DFT results

Task: estimate the PBEsol result for a (11-20) slab of CdSnSb2 (space group R3m) (d_slab = 6.9 Å).
Answer: E_surf 0.42 J/m2

Task: estimate the r2SCAN result for the (100) surface of Al3PAs2 (space group I-4m2) (5.9 Å film) (remark: doubtful: it includes the strain energy of another functional's geometry).
Answer: E_surf 0.98 J/m2

Q: What does PBEsol give for a (11-20) slab of SrGeTeS6 (space group P312) (d_slab = 6.3 Å) (remark: doubtful: it includes the strain energy of another functional's geometry)?
A: The E_surf is -0.17 J/m2.

Q: What does PW91 give for a (110) slab of CoAgCu (space group I4mm) (d_slab = 9.2 Å) (remark: doubtful: it includes the strain energy of another functional's geometry)?
A: The E_surf is 1.38 J/m2.

Q: What does PBEsol give for a (010) slab of ordered LiTa0.5Nb0.5O3 (space group Amm2) (d_slab = 6.6 Å)?
A: The E_surf is 0.15 J/m2.

Task: estimate the PBE result for a (001) slab of Ca3NAs (space group Pnma) (d_slab = 13.3 Å) (remark: doubtful: it includes the strain energy of another functional's geometry).
Answer: E_surf 0.91 J/m2

Task: estimate the r2SCAN result for the (010) surface of Si4C3Ge (space group Cm) (8.1 Å film) (remark: doubtful: it includes the strain energy of another functional's geometry).
Answer: E_surf 1.07 J/m2

Task: estimate the PBEsol result for a (10-10) slab of NiAs-type chromium monotelluride (space group P6_3/mmc) (d_slab = 3.5 Å).
Answer: E_surf 0.54 J/m2

Q: What does r2SCAN give for a (11-20) slab of epsilon-Hf3N2 (d_slab = 11.2 Å)?
A: The E_surf is 2.66 J/m2.

When SiO2 (amorphous) is measured, the mean surface energy is 0.26 J/m² (siloxane (Si-O-Si) surface).
Task: estimate the r2SCAN result for a (100) slab of low cristobalite (silica) (d_slab = 5.0 Å).
Answer: E_surf 0.79 J/m2

Task: estimate the WC result for a (10-10) slab of FeCo2Si6 (space group P-3m1) (d_slab = 6.5 Å) (remark: doubtful: it includes the strain energy of another functional's geometry).
Answer: E_surf 2.11 J/m2

Q: What does LDA give for a (100) slab of Au3In (space group Pmmn) (d_slab = 9.4 Å) (remark: doubtful: it includes the strain energy of another functional's geometry)?
A: The E_surf is 1.07 J/m2.

Q: What does SevenNet-0 (machine-learned potential) give for a (010) slab of ZrTiNbN3 (space group Imm2) (d_slab = 4.4 Å)?
A: The E_surf is 1.16 J/m2.

Q: What does SevenNet-0 (machine-learned potential) give for the (11-20) surface of NiAs-type CrSb (space group P63/mmc) (3.9 Å film)?
A: The E_surf is 0.70 J/m2.

Task: estimate the PBE+D2 result for a (100) slab of MnP-type nickel monosilicide (d_slab = 7.7 Å) (remark: doubtful: it includes the strain energy of another functional's geometry).
Answer: E_surf 2.66 J/m2

Q: What does SevenNet-l3i5 (machine-learned potential) give for a (100) slab of D022-TiGa3 (space group I4/mmm) (d_slab = 7.5 Å)?
A: The E_surf is 1.22 J/m2.

Task: estimate the PET-MAD-S 1.6+D3(BJ) (machine-learned potential) result for the (11-20) surface of AlVC2 (space group R3m) (4.9 Å film).
Answer: E_surf 2.29 J/m2

Q: What does MACE-MPA-0 (machine-learned potential) give for a (11-20) slab of Al3P2As (space group P3m1) (d_slab = 7.9 Å)?
A: The E_surf is 0.75 J/m2.

Q: What does r2SCAN give for the (100) surface of HfO2 (space group Pca21) (13.2 Å film)?
A: The E_surf is 1.58 J/m2.

Task: estimate the PET-OMat-S (machine-learned potential) result for a (110) slab of TiAuCu2 (space group P4/mmm) (d_slab = 6.7 Å).
Answer: E_surf 1.35 J/m2

Q: What does PBE+D3(BJ) give for a (10-10) slab of CuAl3 (space group P-3m1) (d_slab = 9.6 Å) (remark: doubtful: it includes the strain energy of another functional's geometry)?
A: The E_surf is 1.10 J/m2.

Q: What does MACE-MPA-0 (machine-learned potential) give for a (010) slab of cadmium antimonide (CdSb) (space group Pbca) (d_slab = 8.4 Å)?
A: The E_surf is 0.33 J/m2.

Q: What does PET-OMat-S (machine-learned potential) give for a (010) slab of CsInTe3 (space group P2_1/c) (d_slab = 19.9 Å)?
A: The E_surf is 0.07 J/m2.

Task: estimate the PBEsol result for the (11-20) surface of theta-TaN (space group P-6m2) (10.2 Å film).
Answer: E_surf 3.47 J/m2